Simulation summary

| formula | system | functional | remark | result |
|---|---|---|---|---|
| SiCH3 on C/Mo(110) at an C precoverage of 12.5 atoms/nm² | in-plane cell area 1.12 nm² | RPBE//rev-vdW-DF2 | the same calculation in rev-vdW-DF2 missed its lab check on clean surfaces; the surface itself rearranges; the layer rearranges into a lower form than its reference; the layer has a lower arrangement that the search missed; may include a further rebuilding of the surface | formation energy (against CH4(g), SiH4(g) and H2(g)) -0.98 eV; change in adsorption energy from the clean surface (positive if weaker) -0.08 eV |
| adsorbed Rh(PF3)4 on Al/Rh-terminated RhAl(110) | - | r2SCAN+rVV10//rev-vdW-DF2 | the same calculation in rev-vdW-DF2 missed its lab check | formation energy (against Rh(s), HF(g), PH3(g) and H2(g)) -10.23 eV |
| CH3C(CH2)NCHC adsorbed on Si-terminated NiSi2(111) | - | r2SCAN+rVV10//rev-vdW-DF2 | the same calculation in rev-vdW-DF2 missed its lab check | formation energy (against CH4(g), NH3(g) and H2(g)) 6.79 eV |
| Ta(C2H4)Cl4 on Al-terminated Al3Ta(110) | - | optB88-vdW//rev-vdW-DF2 | the same calculation in rev-vdW-DF2 missed its lab check | formation energy (against Ta(s), CH4(g), HCl(g) and H2(g)) -3.80 eV |